crystal & symmetry & method & result \\
\hline
Ti$_6$SnN$_3$ & Cmcm, No. 63 & r2SCAN, for its lowest face & surface energy 1.49 J/m²; work function 3.72 eV \\
CoNi$_3$Si$_8$ & P4/mmm, No. 123 & r2SCAN, for its lowest face & surface energy 1.29 J/m²; work function 4.81 eV \\
W$_9$Re & P4/mmm, No. 123 & r2SCAN, for its lowest face & surface energy 3.47 J/m²; work function 4.87 eV \\
CsSc4Zr8N15 & C2/m & r2SCAN, for its lowest face & surface energy 0.25 J/m²; ionisation energy of the face 3.48 eV \\